Relaxed structures from a DFT study of the etch step (*NH)SiF2(CH3) + HF(g) + H2O(g) → *NH2 + H2O(g) + SiF3(CH3)(g) (HF breaking the last Si-N back bond, with H2O as the proton's relay) on α-cristobalite SiO2(101) with 4.9 single silanols per nm²

They can include metastable forms, forms that only their symmetry keeps from distorting, and reference structures, such as a clean host or a free molecule. Many lattices were held, and may come from another functional. Learned potentials proposed many of the starting structures, and made any amorphous part.

A slab (1 C, 3 F, 22 H, 1 N, 64 O and 33 Si atoms), relaxed in r2SCAN+rVV10 with the first 40 atoms held:
124
Lattice="12.8567 0 0 -2.0524 12.6918 0 0 0 25" pbc="T T F"
H 7.08 2.814 6
H 3.353 5.987 6
H -0.375 9.16 6
H 8.755 12.333 6
H 1.73 0.184 6.474
H 10.859 3.357 6.474
H 7.132 6.53 6.474
H 3.405 9.703 6.474
O 5.86 1.102 7.332
O 2.133 4.275 7.332
O 11.262 7.448 7.332
O 7.535 10.621 7.332
Si 6.589 2.542 7.355
Si 2.862 5.715 7.355
Si -0.866 8.888 7.355
Si 8.264 12.061 7.355
Si 2.254 0.295 7.843
O 9.267 0.518 7.774
Si 11.383 3.467 7.843
O 5.539 3.691 7.774
Si 7.656 6.64 7.843
O 1.812 6.864 7.774
Si 3.929 9.813 7.843
O 10.941 10.037 7.774
O 0 2.816 7.898
O 9.129 5.989 7.898
O 5.402 9.162 7.898
O 1.675 12.335 7.898
Si 5.232 0.017 8.345
O 2.383 1.84 8.29
Si 1.505 3.19 8.345
O 11.512 5.013 8.29
Si 10.634 6.363 8.345
O 7.785 8.186 8.29
Si 6.907 9.536 8.345
O 4.058 11.358 8.29
O 7.806 2.577 8.414
O 4.078 5.75 8.414
O 0.351 8.923 8.414
O 9.481 12.096 8.414
Si 10.778 11.239 8.844
Si 9.107 1.719 8.857
O 10.409 2.674 8.865
Si 5.378 4.895 8.858
O 6.684 5.846 8.864
Si 1.646 8.065 8.85
O 2.953 9.016 8.868
O -0.772 12.19 8.867
O 5.247 0.636 9.835
O 1.548 3.825 9.825
O 10.673 7.005 9.822
O 6.947 10.155 9.836
O 1.398 7.491 10.339
O 10.542 10.656 10.328
O 8.929 1.151 10.363
O 5.191 4.355 10.371
O 0.136 2.102 11.212
O 9.265 5.275 11.204
O 5.51 8.462 11.23
Si 4.634 0.374 11.304
Si 0.893 3.534 11.265
Si 10.026 6.704 11.261
Si 6.307 9.87 11.288
O 1.809 11.642 11.299
O -0.154 4.713 11.611
O 8.98 7.879 11.626
O 3.613 1.571 11.668
O 5.295 11.073 11.657
Si 11.096 10.826 11.836
Si 9.431 1.336 11.895
Si 5.675 4.535 11.909
Si 1.927 7.634 11.86
O 3.403 6.995 11.969
O -0.296 10.168 11.956
O 10.91 0.728 12.112
O 7.158 3.93 12.111
O 9.527 2.894 12.311
O 2.057 9.184 12.313
O -1.623 12.379 12.254
O 5.836 0.403 12.384
Si 12.466 1.074 12.358
O 2.047 3.556 12.397
Si 8.706 4.283 12.366
O 5.768 6.086 12.37
O 11.188 6.728 12.384
Si 4.905 7.454 12.352
O 7.477 9.869 12.412
Si 1.218 10.566 12.358
Si 8.82 9.03 12.747
Si 3.376 2.719 12.789
O 4.649 3.714 12.849
Si -0.367 5.843 12.753
O 0.917 6.824 12.834
O 10.071 10.044 12.812
Si 5.085 12.217 12.783
O 8.406 0.531 12.855
O 4.991 8.303 13.723
O -0.162 1.763 13.818
O 8.905 5.022 13.808
O 1.325 11.272 13.813
H 4.733 10.403 14.125
H 0.736 1.696 14.176
O 3.023 2.073 14.235
H 9.808 5.01 14.161
O -0.728 5.131 14.171
O 8.668 8.349 14.226
H -0.379 4.244 14.321
H 8.54 7.39 14.253
N 4.843 11.411 14.281
H 3.663 1.464 14.626
H 4.977 7.969 14.643
H 1.505 10.744 14.597
H 6.628 10.466 15.203
F 5.314 0.611 15.342
H 7.672 9.323 15.33
Si 4.058 11.959 15.694
O 7.01 9.838 15.839
F 2.947 10.878 16.083
H 5.982 8.849 16.173
F 5.274 8.163 16.293
H 7.935 0.334 16.905
C 5.113 12.288 17.148
H 5.615 11.378 17.483
H 4.515 12.679 17.975

A slab (1 C, 3 F, 22 H, 1 N, 64 O and 33 Si atoms), relaxed in r2SCAN+rVV10 with the first 40 atoms held:
124
Lattice="12.8567 0 0 -2.0524 12.6918 0 0 0 25" pbc="T T F"
H 7.08 2.814 6
H 3.353 5.987 6
H -0.375 9.16 6
H 8.755 12.333 6
H 1.73 0.184 6.474
H 10.859 3.357 6.474
H 7.132 6.53 6.474
H 3.405 9.703 6.474
O 5.86 1.102 7.332
O 2.133 4.275 7.332
O 11.262 7.448 7.332
O 7.535 10.621 7.332
Si 6.589 2.542 7.355
Si 2.862 5.715 7.355
Si -0.866 8.888 7.355
Si 8.264 12.061 7.355
Si 2.254 0.295 7.843
O 9.267 0.518 7.774
Si 11.383 3.467 7.843
O 5.539 3.691 7.774
Si 7.656 6.64 7.843
O 1.812 6.864 7.774
Si 3.929 9.813 7.843
O 10.941 10.037 7.774
O 0 2.816 7.898
O 9.129 5.989 7.898
O 5.402 9.162 7.898
O 1.675 12.335 7.898
Si 5.232 0.017 8.345
O 2.383 1.84 8.29
Si 1.505 3.19 8.345
O 11.512 5.013 8.29
Si 10.634 6.363 8.345
O 7.785 8.186 8.29
Si 6.907 9.536 8.345
O 4.058 11.358 8.29
O 7.806 2.577 8.414
O 4.078 5.75 8.414
O 0.351 8.923 8.414
O 9.481 12.096 8.414
Si 10.776 11.238 8.844
Si 9.108 1.72 8.855
O 10.409 2.675 8.866
Si 5.379 4.895 8.855
O 6.682 5.85 8.866
Si 1.646 8.066 8.852
O 2.957 9.013 8.868
O -0.773 12.188 8.868
O 5.262 0.635 9.836
O 1.556 3.808 9.835
O 10.663 7.01 9.822
O 6.945 10.15 9.836
O 1.404 7.508 10.349
O 10.513 10.65 10.32
O 8.933 1.153 10.363
O 5.196 4.348 10.364
O 0.13 2.092 11.219
O 9.262 5.281 11.203
O 1.8 11.593 11.209
Si 4.61 0.33 11.281
Si 0.912 3.51 11.282
Si 10.026 6.708 11.268
O 5.526 8.471 11.283
Si 6.328 9.879 11.296
O -0.12 4.703 11.632
O 3.606 1.532 11.659
O 8.981 7.875 11.661
O 5.309 11.08 11.655
Si 11.092 10.808 11.82
Si 9.447 1.348 11.889
Si 5.681 4.512 11.901
Si 1.92 7.655 11.874
O -0.304 10.136 11.887
O 3.397 7.01 11.99
O 10.911 0.716 12.115
O 7.168 3.922 12.105
O -1.617 12.361 12.234
O 9.547 2.904 12.303
O 2.054 9.2 12.345
Si 1.189 10.574 12.324
O 5.79 0.317 12.393
Si 12.471 1.053 12.36
O 2.059 3.5 12.423
Si 8.713 4.285 12.365
O 5.758 6.065 12.368
O 11.197 6.714 12.38
Si 4.907 7.435 12.36
O 7.498 9.894 12.407
O 8.396 0.563 12.849
Si 3.398 2.667 12.802
O 4.66 3.682 12.83
Si -0.356 5.839 12.761
O 0.92 6.831 12.843
Si 8.823 9.037 12.777
O 10.088 10.033 12.819
Si 5.095 12.246 12.754
O 1.2 11.371 13.715
O -0.156 1.726 13.825
O 8.907 5.017 13.811
O 5.004 8.241 13.778
H 4.688 10.418 14.103
H 0.725 1.607 14.21
H 9.807 5.003 14.168
O -0.719 5.136 14.184
O 3.121 2.016 14.255
H -0.356 4.258 14.348
H 8.539 7.438 14.321
O 8.635 8.397 14.261
N 4.998 11.379 14.308
H 3.796 1.414 14.612
H 4.73 7.818 14.596
H 1.576 11.095 14.563
H 5.978 11.171 14.655
F 5.45 0.454 15.096
H 7.737 9.76 15.315
O 7.288 10.56 15.638
Si 4.045 11.819 15.908
F 2.555 11.152 15.997
H 6.659 10.248 16.305
F 4.691 10.353 16.462
H 7.898 0.396 16.949
C 6.875 0.136 17.25
H 6.34 1.072 17.412
H 4.899 12.272 18.186

A slab (1 C, 3 F, 22 H, 1 N, 64 O and 33 Si atoms), relaxed in r2SCAN+rVV10 with the first 40 atoms held:
124
Lattice="12.8567 0 0 -2.0524 12.6918 0 0 0 25" pbc="T T F"
H 7.08 2.814 6
H 3.353 5.987 6
H -0.375 9.16 6
H 8.755 12.333 6
H 1.73 0.184 6.474
H 10.859 3.357 6.474
H 7.132 6.53 6.474
H 3.405 9.703 6.474
O 5.86 1.102 7.332
O 2.133 4.275 7.332
O 11.262 7.448 7.332
O 7.535 10.621 7.332
Si 6.589 2.542 7.355
Si 2.862 5.715 7.355
Si -0.866 8.888 7.355
Si 8.264 12.061 7.355
Si 2.254 0.295 7.843
O 9.267 0.518 7.774
Si 11.383 3.467 7.843
O 5.539 3.691 7.774
Si 7.656 6.64 7.843
O 1.812 6.864 7.774
Si 3.929 9.813 7.843
O 10.941 10.037 7.774
O 0 2.816 7.898
O 9.129 5.989 7.898
O 5.402 9.162 7.898
O 1.675 12.335 7.898
Si 5.232 0.017 8.345
O 2.383 1.84 8.29
Si 1.505 3.19 8.345
O 11.512 5.013 8.29
Si 10.634 6.363 8.345
O 7.785 8.186 8.29
Si 6.907 9.536 8.345
O 4.058 11.358 8.29
O 7.806 2.577 8.414
O 4.078 5.75 8.414
O 0.351 8.923 8.414
O 9.481 12.096 8.414
Si 10.775 11.238 8.844
Si 9.108 1.72 8.855
O 10.409 2.675 8.866
Si 5.379 4.895 8.855
O 6.682 5.85 8.865
Si 1.646 8.066 8.853
O 2.958 9.012 8.868
O -0.773 12.187 8.867
O 5.263 0.631 9.838
O 1.558 3.81 9.834
O 10.664 7.012 9.821
O 6.947 10.151 9.836
O 10.511 10.65 10.32
O 8.932 1.153 10.362
O 5.195 4.347 10.364
O 1.405 7.51 10.35
O 0.142 2.088 11.219
O 9.269 5.278 11.201
O 1.812 11.588 11.223
Si 4.618 0.326 11.286
Si 0.919 3.508 11.283
Si 10.031 6.706 11.268
O 5.532 8.468 11.281
Si 6.333 9.875 11.295
O -0.116 4.697 11.637
O 3.613 1.526 11.665
O 8.982 7.87 11.662
O 5.312 11.076 11.655
Si 11.095 10.805 11.819
Si 9.454 1.346 11.886
Si 5.684 4.509 11.901
Si 1.923 7.653 11.876
O -0.3 10.132 11.875
O 3.4 7.009 11.987
O 10.919 0.715 12.102
O 7.173 3.921 12.097
O -1.612 12.357 12.237
O 9.552 2.901 12.303
Si 1.188 10.568 12.331
O 5.801 0.316 12.396
Si 12.478 1.05 12.357
O 2.069 3.5 12.422
Si 8.718 4.283 12.362
O 5.76 6.061 12.369
O 11.203 6.713 12.377
Si 4.91 7.433 12.358
O 2.057 9.196 12.352
O 7.503 9.891 12.406
O 8.408 0.558 12.848
Si 3.404 2.664 12.806
O 4.669 3.676 12.832
Si -0.352 5.836 12.763
O 0.925 6.827 12.845
Si 8.827 9.034 12.777
O 10.093 10.029 12.818
Si 5.106 12.242 12.754
O 1.166 11.348 13.731
O -0.157 1.725 13.823
O 8.907 5.016 13.807
O 5.008 8.24 13.777
H 4.714 10.408 14.1
H 0.717 1.597 14.219
H 9.805 4.997 14.171
O -0.721 5.139 14.187
O 3.126 2.015 14.259
H 8.542 7.435 14.319
O 8.639 8.393 14.262
N 5.017 11.372 14.307
H -0.355 4.262 14.357
H 3.795 1.405 14.613
H 4.735 7.815 14.595
H 1.597 11.097 14.563
H 5.999 11.173 14.654
F 5.439 0.426 15.097
H 7.758 9.767 15.325
O 7.305 10.565 15.645
Si 4.063 11.8 15.901
F 2.584 11.101 15.973
H 6.663 10.25 16.298
F 4.726 10.343 16.466
H 7.97 0.223 17.012
C 6.903 0.116 17.239
H 6.476 1.115 17.32
H 4.792 12.296 18.202

A slab (1 C, 3 F, 22 H, 1 N, 64 O and 33 Si atoms), relaxed in r2SCAN+rVV10 with the first 40 atoms held:
124
Lattice="12.8567 0 0 -2.0524 12.6918 0 0 0 25" pbc="T T F"
H 7.08 2.814 6
H 3.353 5.987 6
H -0.375 9.16 6
H 8.755 12.333 6
H 1.73 0.184 6.474
H 10.859 3.357 6.474
H 7.132 6.53 6.474
H 3.405 9.703 6.474
O 5.86 1.102 7.332
O 2.133 4.275 7.332
O 11.262 7.448 7.332
O 7.535 10.621 7.332
Si 6.589 2.542 7.355
Si 2.862 5.715 7.355
Si -0.866 8.888 7.355
Si 8.264 12.061 7.355
Si 2.254 0.295 7.843
O 9.267 0.518 7.774
Si 11.383 3.467 7.843
O 5.539 3.691 7.774
Si 7.656 6.64 7.843
O 1.812 6.864 7.774
Si 3.929 9.813 7.843
O 10.941 10.037 7.774
O 0 2.816 7.898
O 9.129 5.989 7.898
O 5.402 9.162 7.898
O 1.675 12.335 7.898
Si 5.232 0.017 8.345
O 2.383 1.84 8.29
Si 1.505 3.19 8.345
O 11.512 5.013 8.29
Si 10.634 6.363 8.345
O 7.785 8.186 8.29
Si 6.907 9.536 8.345
O 4.058 11.358 8.29
O 7.806 2.577 8.414
O 4.078 5.75 8.414
O 0.351 8.923 8.414
O 9.481 12.096 8.414
Si 1.646 8.065 8.85
Si 10.778 11.239 8.847
Si 9.108 1.72 8.855
O 10.409 2.678 8.863
Si 5.378 4.893 8.853
O 6.68 5.848 8.866
O 2.955 9.015 8.868
O -0.773 12.19 8.866
O 5.249 0.627 9.843
O 1.544 3.847 9.813
O 10.67 7.021 9.815
O 6.933 10.138 9.839
O 1.406 7.493 10.341
O 10.552 10.659 10.335
O 8.944 1.16 10.362
O 5.187 4.325 10.355
O 0.144 2.125 11.206
O 9.22 5.336 11.193
Si 4.633 0.379 11.317
Si 0.889 3.562 11.252
Si 10.007 6.75 11.253
O 5.453 8.559 11.345
Si 6.289 9.949 11.305
O 1.783 11.657 11.305
O -0.163 4.738 11.596
O 8.982 7.943 11.615
O 5.323 11.203 11.597
O 3.62 1.592 11.666
Si 11.094 10.844 11.847
Si 9.448 1.382 11.889
Si 5.681 4.526 11.884
Si 1.922 7.644 11.865
O 3.394 6.996 11.999
O -0.303 10.177 11.991
O 10.92 0.764 12.126
O 7.16 3.921 12.101
O -1.616 12.403 12.244
O 9.564 2.952 12.261
Si 8.702 4.313 12.345
O 5.785 6.091 12.288
O 2.06 9.194 12.313
O 5.801 0.389 12.431
Si 12.478 1.101 12.357
O 2.055 3.602 12.369
O 11.169 6.748 12.378
Si 4.902 7.443 12.373
O 7.476 9.939 12.407
Si 1.217 10.576 12.37
Si -0.385 5.862 12.741
Si 3.369 2.748 12.774
O 4.649 3.739 12.85
O 0.899 6.844 12.834
Si 8.798 9.079 12.753
O 10.061 10.083 12.832
Si 5.11 12.281 12.808
O 8.406 0.631 12.864
O -0.13 1.793 13.814
O 8.891 5.041 13.797
O 1.352 11.269 13.829
O 5.012 8.114 13.852
H 0.781 1.756 14.145
O 2.97 2.125 14.217
H 9.792 5.021 14.153
O -0.748 5.143 14.157
H 8.565 7.412 14.232
O 8.614 8.377 14.215
H -0.405 4.251 14.298
H 4.38 10.711 14.322
N 4.974 11.536 14.33
H 4.921 7.542 14.618
H 1.586 10.751 14.604
H 3.597 1.532 14.653
H 5.861 11.247 14.749
H 7.645 9.55 15.358
F 5.027 0.749 15.54
O 7.298 10.329 15.826
H 8.087 10.798 16.113
F 2.897 10.962 16.233
H 7.735 0.509 16.593
Si 3.394 12.41 16.676
H 5.609 11.568 17.239
C 5.118 12.542 17.255
F 4.462 0.073 17.869
H 7.196 0.251 18.27

A slab (1 C, 3 F, 22 H, 1 N, 64 O and 33 Si atoms), relaxed in r2SCAN+rVV10 with the first 40 atoms held:
124
Lattice="12.8567 0 0 -2.0524 12.6918 0 0 0 25" pbc="T T F"
H 7.08 2.814 6
H 3.353 5.987 6
H -0.375 9.16 6
H 8.755 12.333 6
H 1.73 0.184 6.474
H 10.859 3.357 6.474
H 7.132 6.53 6.474
H 3.405 9.703 6.474
O 5.86 1.102 7.332
O 2.133 4.275 7.332
O 11.262 7.448 7.332
O 7.535 10.621 7.332
Si 6.589 2.542 7.355
Si 2.862 5.715 7.355
Si -0.866 8.888 7.355
Si 8.264 12.061 7.355
Si 2.254 0.295 7.843
O 9.267 0.518 7.774
Si 11.383 3.467 7.843
O 5.539 3.691 7.774
Si 7.656 6.64 7.843
O 1.812 6.864 7.774
Si 3.929 9.813 7.843
O 10.941 10.037 7.774
O 0 2.816 7.898
O 9.129 5.989 7.898
O 5.402 9.162 7.898
O 1.675 12.335 7.898
Si 5.232 0.017 8.345
O 2.383 1.84 8.29
Si 1.505 3.19 8.345
O 11.512 5.013 8.29
Si 10.634 6.363 8.345
O 7.785 8.186 8.29
Si 6.907 9.536 8.345
O 4.058 11.358 8.29
O 7.806 2.577 8.414
O 4.078 5.75 8.414
O 0.351 8.923 8.414
O 9.481 12.096 8.414
Si 5.374 4.892 8.848
Si 10.776 11.234 8.848
Si 9.105 1.722 8.85
O 10.412 2.671 8.868
O 6.681 5.843 8.866
Si 1.654 8.067 8.853
O 2.954 9.026 8.864
O -0.776 12.189 8.869
O 5.258 0.644 9.832
O 1.51 3.818 9.833
O 10.708 6.995 9.825
O 6.948 10.183 9.822
O 5.133 4.315 10.335
O 10.533 10.625 10.323
O 8.914 1.169 10.363
O 1.493 7.497 10.354
O 9.254 5.301 11.187
O 5.526 8.508 11.241
Si 4.639 0.414 11.304
O 0.163 2.139 11.33
Si 0.907 3.584 11.31
Si 10.051 6.711 11.267
Si 6.324 9.916 11.28
O 1.783 11.701 11.304
O 9.012 7.906 11.588
O 3.641 1.627 11.662
O -0.13 4.76 11.68
O 5.333 11.134 11.657
Si 5.695 4.507 11.839
Si 11.089 10.783 11.833
Si 9.428 1.377 11.879
O 7.165 3.851 11.943
Si 1.987 7.697 11.886
O -0.287 10.162 11.944
O 10.894 0.736 12.102
O 3.465 7.086 12.116
O 5.854 6.071 12.218
O -1.645 12.35 12.213
O 9.538 2.926 12.33
Si 8.669 4.299 12.318
O 2.104 9.26 12.29
O 5.844 0.438 12.388
Si 12.457 1.039 12.366
O 2.1 3.619 12.396
O 11.182 6.711 12.418
Si 5.015 7.445 12.362
O 7.502 9.915 12.39
Si 1.215 10.607 12.355
Si 8.8 9.015 12.747
Si 3.41 2.766 12.796
Si -0.32 5.907 12.826
O 0.936 6.925 12.829
O 10.085 10 12.835
Si 5.088 12.256 12.794
O 8.417 0.589 12.886
O 4.697 3.748 12.856
O 8.751 5.076 13.739
O 5.259 8.105 13.835
O 1.284 11.307 13.815
O 12.583 1.572 13.91
O 3.054 2.111 14.235
H 8.742 7.35 14.229
H 6.17 8.047 14.161
O 8.449 8.27 14.151
H 0.614 1.742 14.26
O -0.405 5.304 14.312
H 5.115 10.492 14.277
N 4.849 11.476 14.292
H 9.226 4.624 14.465
H 9.559 1.042 14.638
H 3.694 1.503 14.625
H 11.719 4.748 14.613
H 1.513 10.785 14.59
H 11.091 1.265 14.853
O 10.208 1.404 15.262
F 5.378 0.661 15.374
H 10.205 2.797 15.366
F 10.295 3.808 15.443
Si 4.073 11.979 15.712
F 2.92 10.935 16.086
H 7.94 0.285 17.007
C 5.129 12.21 17.188
H 5.651 11.282 17.434
H 4.537 12.507 18.056

A slab (1 C, 3 F, 22 H, 1 N, 64 O and 33 Si atoms), relaxed in r2SCAN+rVV10 with the first 40 atoms held:
124
Lattice="12.8567 0 0 -2.0524 12.6918 0 0 0 25" pbc="T T F"
H 7.08 2.814 6
H 3.353 5.987 6
H -0.375 9.16 6
H 8.755 12.333 6
H 1.73 0.184 6.474
H 10.859 3.357 6.474
H 7.132 6.53 6.474
H 3.405 9.703 6.474
O 5.86 1.102 7.332
O 2.133 4.275 7.332
O 11.262 7.448 7.332
O 7.535 10.621 7.332
Si 6.589 2.542 7.355
Si 2.862 5.715 7.355
Si -0.866 8.888 7.355
Si 8.264 12.061 7.355
Si 2.254 0.295 7.843
O 9.267 0.518 7.774
Si 11.383 3.467 7.843
O 5.539 3.691 7.774
Si 7.656 6.64 7.843
O 1.812 6.864 7.774
Si 3.929 9.813 7.843
O 10.941 10.037 7.774
O 0 2.816 7.898
O 9.129 5.989 7.898
O 5.402 9.162 7.898
O 1.675 12.335 7.898
Si 5.232 0.017 8.345
O 2.383 1.84 8.29
Si 1.505 3.19 8.345
O 11.512 5.013 8.29
Si 10.634 6.363 8.345
O 7.785 8.186 8.29
Si 6.907 9.536 8.345
O 4.058 11.358 8.29
O 7.806 2.577 8.414
O 4.078 5.75 8.414
O 0.351 8.923 8.414
O 9.481 12.096 8.414
Si 5.374 4.892 8.849
Si 1.653 8.066 8.85
Si 10.776 11.234 8.848
Si 9.107 1.724 8.852
O 10.413 2.672 8.867
O 6.681 5.843 8.866
O 2.953 9.026 8.865
O -0.775 12.189 8.87
O 5.249 0.638 9.834
O 1.515 3.81 9.838
O 10.705 6.992 9.828
O 6.942 10.184 9.821
O 5.134 4.319 10.338
O 1.481 7.485 10.344
O 10.536 10.63 10.326
O 8.922 1.18 10.366
O 9.271 5.28 11.185
O 5.542 8.478 11.228
Si 4.642 0.408 11.309
O 0.181 2.122 11.335
Si 0.919 3.57 11.318
Si 10.055 6.695 11.271
Si 6.317 9.898 11.276
O 1.794 11.691 11.336
O 9.01 7.884 11.6
O 3.638 1.615 11.668
O -0.12 4.744 11.692
O 5.294 11.089 11.655
Si 5.704 4.499 11.842
Si 11.079 10.777 11.841
Si 9.431 1.37 11.89
O 7.173 3.843 11.934
Si 1.986 7.681 11.869
O -0.299 10.143 11.963
O 10.9 0.727 12.092
O 3.463 7.065 12.083
O 5.855 6.059 12.239
O -1.647 12.337 12.243
Si 8.675 4.288 12.323
O 2.102 9.245 12.271
O 5.851 0.432 12.382
Si 12.455 1.032 12.372
O 9.543 2.916 12.356
O 2.106 3.602 12.411
O 11.188 6.697 12.422
Si 5.007 7.43 12.352
O 7.498 9.904 12.379
Si 1.208 10.586 12.356
Si 8.79 9.001 12.749
Si 3.422 2.754 12.805
Si -0.312 5.896 12.832
O 0.944 6.916 12.823
O 10.076 9.986 12.838
Si 5.1 12.241 12.772
O 8.415 0.565 12.856
O 4.71 3.732 12.857
O 8.73 5.086 13.733
O 5.197 8.111 13.824
O 1.293 11.26 13.836
O 12.57 1.583 13.912
O 3.085 2.098 14.249
H 8.683 7.332 14.216
H 6.106 8.119 14.159
O 8.437 8.267 14.16
H 0.593 1.803 14.251
O -0.38 5.308 14.321
H 4.77 10.499 14.277
N 4.884 11.509 14.297
H 9.238 4.689 14.472
H 0.925 10.765 14.572
H 3.734 1.509 14.653
H 11.696 4.867 14.691
H 11.175 1.498 14.986
H 9.659 1.245 15.414
F 10.331 4.096 15.539
F 5.336 0.552 15.636
O 10.47 1.726 15.632
H 10.352 3.058 15.592
Si 4.567 12.292 15.758
F 7.795 0.662 16.011
H 3.565 10.46 17.023
C 4.383 11.166 17.187
H 5.298 10.588 17.341
H 4.173 11.724 18.102

A slab (1 C, 3 F, 22 H, 1 N, 64 O and 33 Si atoms), relaxed in r2SCAN+rVV10 with the first 40 atoms held:
124
Lattice="12.8567 0 0 -2.0524 12.6918 0 0 0 25" pbc="T T F"
H 7.08 2.814 6
H 3.353 5.987 6
H -0.375 9.16 6
H 8.755 12.333 6
H 1.73 0.184 6.474
H 10.859 3.357 6.474
H 7.132 6.53 6.474
H 3.405 9.703 6.474
O 5.86 1.102 7.332
O 2.133 4.275 7.332
O 11.262 7.448 7.332
O 7.535 10.621 7.332
Si 6.589 2.542 7.355
Si 2.862 5.715 7.355
Si -0.866 8.888 7.355
Si 8.264 12.061 7.355
Si 2.254 0.295 7.843
O 9.267 0.518 7.774
Si 11.383 3.467 7.843
O 5.539 3.691 7.774
Si 7.656 6.64 7.843
O 1.812 6.864 7.774
Si 3.929 9.813 7.843
O 10.941 10.037 7.774
O 0 2.816 7.898
O 9.129 5.989 7.898
O 5.402 9.162 7.898
O 1.675 12.335 7.898
Si 5.232 0.017 8.345
O 2.383 1.84 8.29
Si 1.505 3.19 8.345
O 11.512 5.013 8.29
Si 10.634 6.363 8.345
O 7.785 8.186 8.29
Si 6.907 9.536 8.345
O 4.058 11.358 8.29
O 7.806 2.577 8.414
O 4.078 5.75 8.414
O 0.351 8.923 8.414
O 9.481 12.096 8.414
Si 9.105 1.722 8.848
Si 5.375 4.892 8.849
Si 10.776 11.235 8.848
O 10.411 2.672 8.868
O 6.681 5.844 8.866
Si 1.655 8.068 8.851
O 2.954 9.026 8.864
O -0.776 12.19 8.868
O 5.248 0.65 9.83
O 1.519 3.811 9.837
O 10.693 6.985 9.831
O 6.946 10.188 9.821
O 5.143 4.313 10.337
O 10.539 10.63 10.326
O 8.912 1.152 10.351
O 1.497 7.501 10.354
O 5.552 8.491 11.234
Si 4.628 0.421 11.301
O 0.138 2.161 11.341
Si 0.903 3.592 11.309
O 9.256 5.316 11.253
Si 10.047 6.725 11.283
Si 6.321 9.914 11.277
O 1.767 11.71 11.301
O 9.019 7.93 11.599
O 3.627 1.633 11.666
O -0.112 4.795 11.657
O 5.297 11.104 11.654
Si 5.707 4.499 11.843
Si 11.092 10.801 11.836
Si 9.424 1.358 11.869
Si 2.006 7.712 11.879
O 7.17 3.834 11.957
O -0.289 10.166 11.957
O 10.892 0.716 12.088
O 3.479 7.095 12.112
O 5.863 6.062 12.225
O -1.631 12.37 12.207
O 9.536 2.903 12.31
O 2.113 9.274 12.284
O 5.834 0.437 12.38
Si 12.444 1.045 12.371
O 2.083 3.625 12.414
Si 8.676 4.279 12.357
O 11.199 6.753 12.418
Si 5.033 7.44 12.361
O 7.496 9.934 12.39
Si 1.214 10.615 12.358
Si 3.404 2.773 12.799
Si -0.313 5.939 12.797
O 0.963 6.936 12.832
Si 8.799 9.043 12.753
O 10.08 10.032 12.841
Si 5.072 12.243 12.782
O 8.417 0.548 12.857
O 4.69 3.753 12.853
O 8.784 5.023 13.787
O 5.269 8.104 13.833
O 1.284 11.309 13.82
O 12.565 1.57 13.918
O 3.052 2.129 14.245
H 6.18 8.055 14.161
O 8.443 8.309 14.163
H 0.601 1.634 14.285
O -0.546 5.306 14.267
H 8.787 7.412 14.284
H 5.093 10.501 14.293
N 4.83 11.486 14.29
H 9.613 0.65 14.557
H 3.707 1.543 14.647
H 8.8 4.434 14.571
H 1.565 10.802 14.589
H 0.219 4.949 14.724
H 10.984 1.308 14.884
O 10.089 1.146 15.242
F 5.344 0.682 15.343
H 9.334 2.38 15.5
F 8.76 3.164 15.686
Si 4.069 12.023 15.706
F 2.931 10.969 16.107
H 7.919 0.402 16.952
C 5.133 12.311 17.164
H 5.681 11.402 17.427
H 4.543 12.618 18.031
